Calculated properties

Within VASP (tuned hybrid, single points), a hole in corundum Al2O3 at strains of −1% and −1% is found to have a self-localization energy of 0.712 eV, a polaron hopping barrier of 0.282 eV and an optical depth of the localised level of 2.68 eV.